Computed values

Compound, Symmetry, Functional, B0 [GPa]
ordered Mg₀.₂₅Cd₀.₂₅Zn₀.₅S, "Pm, No. 6", PET-MAD-S 1.6 (machine-learned potential), 66